Calculations on W substituting for Ca in CaF2 (space group Fm-3m) (1 in 8) with r2SCAN+D3(BJ)-ATM yield a net spin magnetisation per cell of 4 μB and a maximum local spin moment of 2.349 μB.
Calculations on Cu_Ag in trigonal ZnAg6Ca2 (space group P-3m1, No. 164) (site fraction 1/18) with r2SCAN+rVV10 (remark: doubtful: it includes the strain energy of another functional's geometry) yield a ΔE_sub of 0.31 eV.
With LDA, we obtain for a film, in (001) orientation, of PdIrHf2 (~9 Å thick, indexed on the ordered crystal's axes, outermost Ir replaced by Rh) a near-Fermi-level density of states (DOS, window half-width ≈ 0.2 eV) of 0.730 states/eV per atom.
Calculations on the (11-20) face of rhombohedral ZnCd3MgTe5 (space group R3m, No. 160) (d_slab = 4.5 Å) with r2SCAN yield a mean nearest-neighbour distance of 2.698 angstrom, a distance between the top and bottom atomic planes of the slab of 2.894 angstrom and a shortest interatomic contact of 2.569 angstrom.
With r2SCAN, we obtain for Ca_Sr (site 1 of 2) in orthorhombic CuSr2 (space group Pnma, No. 62) (site fraction 1/16) a near-Fermi-level density of states (DOS, window half-width ≈ 0.4 eV) of 0.811 states/eV per atom.
With PBEsol, we obtain for the (010) face of monoclinic Ni2Sr2As2N (space group C2/m, No. 12) (d_slab = 5.9 Å) a surface energy σ of 1.10 J m⁻².
With PBEsol, we obtain for V_S^0 (site 2 of 3) in monoclinic Sn3WS4Se4 (space group Cm, No. 8) (24-atom simulation cell) a near-Fermi-level density of states (DOS, window half-width ≈ 0.4 eV) of 0.382 states/eV per atom.
With r2SCAN+D3(BJ)-ATM, we obtain for V_O^0 (3-fold site) in rhombohedral ReSc6O12 (space group R-3, No. 148) (38-site supercell, all Δμ = 0 relative to the elemental phases) (remark: doubtful: it includes the strain energy of another functional's geometry) an E_form of 4.26 eV.